DFT results

compound & symmetry & case & theory & result \\
\hline
RuAlLa & #74 & - & PBE & longest La–X distance (X = first-shell neighbor) 2.809 Å \\
SnPbSr$_2$O$_6$ & #87 & at p = 6 GPa & PET-OMat-S (machine-learned potential) & atomic volume 13.9 Å³ per atom \\
Zn$_2$MgO$_3$ & #36 & - & rigid-ion Morse (force field) & atomic volume 11.8 Å³ per atom \\
Sc$_2$Ge$_2$Te$_5$ & #164 & +2.4% (0001) biaxial strain, out-of-plane dimension fixed & rev-vdW-DF2 & average nearest-neighbor distance ⟨d$_{NN}$⟩ 2.947 Å; minimum first-shell distance around Te 2.865 Å; longest Te–X distance (X = first-shell neighbor) 3.103 Å \\
ordered Hg$_{0.375}$Zn$_{0.625}$S & #156 & - & PBE & atomic volume 22.6 Å³ per atom \\
CsGeI$_2$Br & #123 & - & PET-MAD-S 1.6 (machine-learned potential) & Voigt–Reuss–Hill shear modulus 11.84 GPa; VRH-averaged elastic modulus E 29.82 GPa; c$_{11}$ 44.23 GPa; c$_{12}$ 5.28 GPa; c$_{13}$ 10.82 GPa; c$_{33}$ 44.12 GPa \\
VTi$_2$Hf$_2$N$_5$ & #107 & - & PW91 & mean density of states in a window of roughly ±0.2 eV centred on E$_F$ 0.471 states/eV per atom \\
InGa4N3Sb2 & Cm & - & SevenNet-0 (machine-learned potential) & atomic volume 21.3 Å³ per atom \\